Calculated properties

Calculations on Li4V4Os4Sn3Pb (space group P-43m, #215) with LDA (remark: doubtful: it includes the strain energy of another functional's geometry) yield an energy of mixing from LiVOsSn and LiVOsPb in the F-43m structure of 0.099 meV/atom.